1. MoCr3Al2C2 [P3m1]: AM05 formation energy -0.2 eV per atom